First-principles data

SiH2N(CH3)2* → N(CH3)2* + SiH2* on Mo(321)
functional: r2SCAN+rVV10//rev-vdW-DF2
remark: the same calculation in rev-vdW-DF2 missed its lab check
forward activation barrier from the adsorbed reactant: 0.40 eV

fragmentation of surface-bound CH2NH2 into surface-bound CH2 and NH2 on the silicon-terminated (10-11) face of MoSi2 in its hexagonal form
functional: optB88-vdW//rev-vdW-DF2
remark: the same calculation in rev-vdW-DF2 missed its lab check; the surface itself rearranges
forward activation barrier from the adsorbed reactant: 1.18 eV

ligand dissociation step on Rh(211) (BH2OC(CF3)(CHC(CF3)(O))* → hfac* + BH2*), hfac: hexafluoroacetylacetonate
functional: optB88-vdW//rev-vdW-DF2
remark: the same calculation in rev-vdW-DF2 missed its lab check
forward activation barrier from the adsorbed reactant: 1.24 eV
Ea,app (from the gas-phase reactant): -1.56 eV

decomposition of ScCl3* to ScCl2* + Cl* on the Al/Sc termination of Al3Sc(111) in the presence of preadsorbed aluminum (16.4 atoms/nm²), surface cell area 1.16 nm²
functional: optB88-vdW//rev-vdW-DF2
remark: the same calculation in rev-vdW-DF2 missed its lab check on clean surfaces' barriers; the surface itself rearranges; the barrier may be too high, as the path starts above the reactants' lowest state; the layer rearranges into a lower form than its reference
forward activation barrier from the adsorbed reactant: 1.15 eV

elementary step Ti(C6H6)(NH2)* → Ti(C6H6)* + NH2* on TiN(100) with mixed N/Ti termination
functional: r2SCAN+rVV10//rev-vdW-DF2
remark: the same calculation in rev-vdW-DF2 missed its lab check
forward activation barrier from the adsorbed reactant: 1.48 eV

O2* → 2 O* on O-precovered Ru(0001) (11.8 O/nm²), surface cell area 1.02 nm²
functional: rev-vdW-DF2
remark: this method missed its lab check on clean surfaces' barriers
forward activation barrier from the adsorbed reactant: 0.16 eV
reverse activation barrier from the separately adsorbed products: 2.82 eV

CCCHO* → CHCC* + O* on Cu(111)
functional: optB88-vdW//rev-vdW-DF2
remark: the same calculation in rev-vdW-DF2 missed its lab check
forward activation barrier from the adsorbed reactant: 1.61 eV

HCN* → CH* + N* on Ir(111) at a CH precoverage of 5.8 nm⁻², surface cell area 1.03 nm²
functional: rev-vdW-DF2
remark: this method missed its lab check on clean surfaces' barriers
forward activation barrier from the adsorbed reactant: 1.30 eV
reverse activation barrier from the separately adsorbed products: 1.78 eV
Ea,app (from the gas-phase reactant): 0.35 eV
transition-state destabilisation relative to the clean surface, both energies referenced to the gas (positive = less stable): 0.91 eV

formation of Al(CH3)2* and N(CH3)2* from Al(N(CH3)2)(CH3)2* on the Al3Ti(110) surface terminated by aluminum
functional: r2SCAN+rVV10//rev-vdW-DF2
remark: the same calculation in rev-vdW-DF2 missed its lab check; only an estimate, as no saddle converged; further bonds break past the saddle
forward activation barrier from the adsorbed reactant: 0.76 eV
Ea,app (from the gas-phase reactant): -1.14 eV

elementary step SiCl3N(CH3)2* → SiCl2N(CH3)2* + Cl* on the Ru/Si-terminated (110) surface of RuSi in the CsCl structure type
functional: optB88-vdW//rev-vdW-DF2
remark: the same calculation in rev-vdW-DF2 missed its lab check
forward activation barrier from the adsorbed reactant: 0.89 eV
Ea,app (from the gas-phase reactant): 0.07 eV

the reaction HCO* → CO* + H* on Si-terminated TaSi2(10-12)
functional: rev-vdW-DF2
remark: this method missed its lab check; the surface itself rearranges
forward activation barrier from the adsorbed reactant: 0.84 eV

fragmentation of adsorbed Al(CH3O)Cl into AlCl and CH3O adspecies on Al-terminated Al3Ta(110)
functional: optB88-vdW//rev-vdW-DF2
remark: the same calculation in rev-vdW-DF2 missed its lab check; the saddle has no imaginary mode on a rigid slab
forward activation barrier from the adsorbed reactant: 0.78 eV

*SiBr3Cl → *SiBr3 + *Cl on t-WSi2(112) (tetragonal phase, Si-terminated)
functional: r2SCAN+rVV10//rev-vdW-DF2
remark: the same calculation in rev-vdW-DF2 missed its lab check
forward activation barrier from the adsorbed reactant: 0.83 eV
Ea,app (from the gas-phase reactant): 0.29 eV

reaction Al(N(CH3)2)(dmap)* → Al(dmap)* + N(CH3)2* on Al-terminated θ-CuAl2(001), dmap: 1-dimethylamino-2-propoxide
functional: rev-vdW-DF2
remark: this method missed its lab check; the saddle has no imaginary mode on a rigid slab
forward activation barrier from the adsorbed reactant: 0.74 eV

the reaction H2* → 2 H* on Si-terminated CoSi2(111) precovered with 2.0 Co(Cp) per nm², 1.49 nm² cell
functional: r2SCAN+rVV10//rev-vdW-DF2
remark: the same calculation in rev-vdW-DF2 missed its lab check on clean surfaces' barriers
forward activation barrier from the adsorbed reactant: 0.93 eV
reverse activation barrier from the separately adsorbed products: 1.67 eV
Ea,app (from the gas-phase reactant): 0.85 eV

elementary step H2O* → OH* + H* on the Ni-terminated (100) surface of δ-Ni2Si (axes b < a < c)
functional: RPBE//rev-vdW-DF2
forward activation barrier from the adsorbed reactant: 1.16 eV
Ea,app (from the gas-phase reactant): 0.83 eV